Calculated properties

DFT (PBEsol) predicts that neutral hydrogen at an interstitial site in CrB-type NiB (B-rich case, periodic cell with 24 atoms) has a defect formation energy of 1.37 eV.
optB88-vdW predicts that neutral hydrogen at an interstitial site in 2H-WSe<sub>2</sub> (space group P6<sub>3</sub>/mmc, no. 194) (W-rich case, periodic cell with 24 atoms) (remark: doubtful: it includes the strain energy of another functional's geometry) has a defect formation energy of 1.21 eV.
SevenNet-l3i5 (machine-learned potential) predicts that a neutral cobalt vacancy in Co<sub>2</sub>CrSi Heusler alloy (relative to the pure elements, supercell of 32 atoms) has a defect formation energy of 0.84 eV.
DFT (PBE) predicts that neutral fluorine at an interstitial site in rhombohedral ZnCdGaAl<sub>3</sub>O<sub>8</sub> (space group R3m, no. 160) (relative to the pure elements, supercell of 28 atoms) (remark: doubtful: it includes the strain energy of another functional's geometry) has a defect formation energy of 1.42 eV.
PET-MAD-S 1.6 (machine-learned potential) predicts that a neutral Ga-on-As antisite in Ga4P2SbAs (space group I-4) (40-atom cell, from the pure elements) has a defect formation energy of 1.87 eV.
DFT (PBE) predicts that a neutral carbon vacancy (next to 1 Hf, 2 Mo and 3 Ti) in monoclinic titanium hafnium molybdenum carbide (Ti<sub>2</sub>HfMoC<sub>4</sub>) (space group P2/m, no. 10) (relative to the pure elements, supercell of 32 atoms) has a defect formation energy of -0.31 eV.
SCAN gives a neutral oxygen vacancy (next to 6 Mg) in cubic magnesium copper oxide (Mg<sub>3</sub>CuO<sub>4</sub>) (space group Pm-3m, no. 221) (relative to the pure elements, supercell of 32 atoms) (remark: doubtful: it includes the strain energy of another functional's geometry) a defect formation energy of 7.35 eV.
DFT (PBE) gives neutral carbon on the silicon site in cubic Si<sub>4</sub>Ge<sub>3</sub>C (space group P-43m, no. 215) (relative to the pure elements, supercell of 32 atoms) a defect formation energy of 2.43 eV.
DFT (PBE) gives a neutral silicon vacancy (site 8 of 9) in rhombohedral Si<sub>9</sub>C (space group R3m, no. 160) (C-rich case, periodic cell with 40 atoms) (remark: doubtful: it includes the strain energy of another functional's geometry) a defect formation energy of 2.95 eV.
DFT (PBE) predicts that a neutral fluorine vacancy (next to 1 H) in rhombohedral KH<sub>3</sub>F<sub>4</sub> (space group R-3c, no. 167) (relative to the pure elements, supercell of 32 atoms) has a defect formation energy of 5.83 eV.
r2SCAN meta-GGA gives a neutral Se interstitial in TiSe (space group Pnma) (32-atom cell, Ti-rich) (remark: doubtful: it includes the strain energy of another functional's geometry) a defect formation energy of 6.49 eV.
DFT-LDA gives a neutral S-on-Al antisite in GaAlS3 (space group R3c) (40-atom cell, from the pure elements) (remark: doubtful: it includes the strain energy of another functional's geometry) a defect formation energy of 4.78 eV.
PBE+D3(BJ) gives a neutral Ga-on-In antisite in InGaAl2O6 (space group R3) (40-atom cell, from the pure elements) (remark: doubtful: it includes the strain energy of another functional's geometry) a defect formation energy of -0.84 eV.
SevenNet-0 (machine-learned potential) gives a neutral niobium vacancy (site 1 of 2) in trigonal potassium barium niobium oxide (KBa<sub>2</sub>Nb<sub>3</sub>O<sub>9</sub>) (space group P-3m1, no. 164) (relative to the pure elements, supercell of 30 atoms) a defect formation energy of 4.94 eV.
rev-vdW-DF2 predicts that neutral phosphorus on the sulfur site in orthorhombic BPS<sub>4</sub> (space group I222, no. 23) (+2.4% biaxial (001) strain, 36-atom supercell, elemental reference states) has a defect formation energy of 1.83 eV.
rev-vdW-DF2 gives a neutral silicon vacancy (site 6 of 7) in monoclinic W<sub>3</sub>MoGeSi<sub>7</sub> (space group Pm, no. 6) (relative to the pure elements, supercell of 24 atoms) (remark: doubtful: it includes the strain energy of another functional's geometry) a defect formation energy of 2.67 eV.
DFT (PBEsol) gives a neutral fluorine vacancy (site 3 of 4) in orthorhombic barium copper fluoride (BaCuF<sub>4</sub>) (space group Cmc2<sub>1</sub>, no. 36) (relative to the pure elements, supercell of 24 atoms) a defect formation energy of 2.51 eV.
PET-OMat-S (machine-learned potential) gives a neutral nitrogen vacancy in WC-type NbN (space group P-6m2, no. 187) (Nb-rich case, periodic cell with 36 atoms) a defect formation energy of 1.30 eV.
DFT (PBEsol) predicts that a neutral nitrogen vacancy (site 2 of 4) in trigonal ordered In<sub>0.75</sub>Ga<sub>0.25</sub>N (space group P3m1, no. 156) (relative to the pure elements, supercell of 32 atoms) (remark: doubtful: it includes the strain energy of another functional's geometry) has a defect formation energy of 1.55 eV.
DFT (PBEsol) predicts that a neutral indium vacancy in corundum-type In<sub>2</sub>O<sub>3</sub> (O-rich case, periodic cell with 30 atoms) (remark: doubtful: it includes the strain energy of another functional's geometry) has a defect formation energy of 4.66 eV.
PBE+D3(BJ) predicts that a neutral Al interstitial in Ga2AlP3 (space group P-1) (24-atom cell, from the pure elements) (remark: doubtful: it includes the strain energy of another functional's geometry) has a defect formation energy of 1.73 eV.
DFT (PBE) gives a neutral Te vacancy in MgPbSeTe (space group R3m) (28-atom cell, from the pure elements) a defect formation energy of 1.64 eV.
WC predicts that a neutral C vacancy in rock-salt NbC (space group Fm-3m) (32-atom cell, Nb-rich) (remark: doubtful: it includes the strain energy of another functional's geometry) has a defect formation energy of -1.01 eV.
DFT (PBE) predicts that a neutral phosphorus vacancy in cubic AlP (Al-rich case, periodic cell with 54 atoms) has a defect formation energy of 3.01 eV.
DFT (PBE) predicts that neutral zinc on the magnesium site in cubic ordered Mg<sub>0.75</sub>Zn<sub>0.25</sub>O (space group Pm-3m, no. 221) (relative to the pure elements, supercell of 32 atoms) (remark: doubtful: it includes the strain energy of another functional's geometry) has a defect formation energy of 2.71 eV.
PBE+D3(BJ) predicts that neutral sulfur on the selenium site (site 1 of 7) in monoclinic ordered AlSe<sub>0.875</sub>S<sub>0.125</sub> (space group Cm, no. 8) (relative to the pure elements, supercell of 32 atoms) has a defect formation energy of -0.52 eV.
MACE-MPA-0 (machine-learned potential) gives a neutral germanium vacancy (site 1 of 4) in monoclinic ordered Ge<sub>0.8</sub>Si<sub>0.2</sub> (space group C2/m, no. 12) (Si-rich case, periodic cell with 30 atoms) a defect formation energy of 1.95 eV.
DFT (PBE) predicts that the neutral germanium self-interstitial in cubic Ge<sub>3</sub>N<sub>4</sub> (space group I-43d, no. 220) (N-rich case, periodic cell with 28 atoms) has a defect formation energy of 7.27 eV.
DFT (PBEsol) gives a neutral oxygen vacancy (6-fold site) in tetragonal strontium ruthenium niobium oxide (Sr<sub>2</sub>RuNbO<sub>6</sub>) (space group I4/m, no. 87) (relative to the pure elements, supercell of 30 atoms) a defect formation energy of 4.92 eV.
DFT-LDA predicts that a neutral titanium vacancy (14-fold site) in rhombohedral Ti-Nb-Re-Ir compound Ti<sub>4</sub>NbReIr<sub>2</sub> (space group R-3m, no. 166) (relative to the pure elements, supercell of 32 atoms) has a defect formation energy of 1.49 eV.
DFT (PBEsol) gives a neutral titanium vacancy in rhombohedral titanium chromium carbide (TiCrC<sub>2</sub>) (space group R-3m, no. 166) (relative to the pure elements, supercell of 28 atoms) a defect formation energy of 5.70 eV.
PET-OMat-S (machine-learned potential) gives a neutral titanium vacancy (site 2 of 2) in monoclinic titanium iridium palladium silicide (Ti<sub>2</sub>IrPdSi<sub>4</sub>) (space group Pm, no. 6) (relative to the pure elements, supercell of 32 atoms) a defect formation energy of 1.32 eV.